RPBE on rescaled r²SCAN geometries run on W (space group Im-3m), free-standing 0.45 nm thick (110) film, 2 atomic layers, 300 K, current along [1-1-1] (remark: not checked against measurements) finished: ballistic conductance per width = 8.41 G₀/nm, ballistic conductance per cross-sectional area = 1.44 ×10¹⁵ S/m², ratio to the bulk's ballistic conductance per area = 1.67, ratio to the bulk's conductivity (at the same constant relaxation time) = 1.25